Simulation summary

Calculations on IrCoGa2 (P4/mmm) with HISS yield a magnetic moment of 0.3 μB per atom. With DFT (LDA), we obtain for Zr substituting for Au in β-Ti3Au (Pm-3n) (25% Zr) a density of states within about 0.4 eV of the Fermi energy of 1.222 states/eV per atom. Calculations on FeSi-type AlPt with AM05 yield a density of states within about 0.4 eV of the Fermi energy of 0.242 states/eV per atom. Calculations on BaSrPt (F-43m) with mBEEF yield a calculated ε(lowest unoccupied) − ε(highest occupied) of 0.000 eV.